First-principles data

According to r²SCAN, D024 TiNi3 has a crystal density of 8.17 g/cm3, a formation energy with respect to competing phases of -117 meV atom⁻¹, a cohesive energy of 5.13 eV per atom and a DOS at the Fermi level of 0.17 per eV per atom.

At the r²SCAN level, LaAs2 (P-1) shows a net magnetic moment μ of 0.00 μ_B/atom.